With r2SCAN+rVV10, we obtain for KSr2NpBr8 in P2/m a magnetic moment at the Np site of 3.76 Bohr magnetons.
With r2SCAN+U, we obtain for K2Ce2CoO6 in C2/m a magnetic moment at the Co site of 2.56 Bohr magnetons.